{"formula": "TiN(111) with a full NH adlayer extending the nitrogen sublattice", "case": "surface Ti atom (bonded to 3 N, and to 3 O of the adsorbate; 1.0 Å above the adsorbate-free surface's top heavy atom) beside intact adsorbed O3, coverage 1.08 per nm²", "xc": "r2SCAN on r2SCAN+rVV10 geometries", "remark": "an idealized termination; at best metastable, as a reacted form is lower; a bond of the surface opens", "initial-state Bader charge of Ti (no core hole) [e]": 2.12, "Q_Bader of Ti (final state, incl. core-hole charge) [e]": 1.79}
{"formula": "clean anatase TiO2(101) surface", "case": "surface Ti atom (bonded to 5 O and H; 0.8 Å below the adsorbate-free surface's top heavy atom) beside intact adsorbed SiHMe3, coverage 0.86 per nm²", "xc": "r2SCAN on r2SCAN+rVV10 geometries", "initial-state Bader charge of Ti (no core hole) [e]": 2.26, "Q_Bader of Ti (final state, incl. core-hole charge) [e]": 2.06}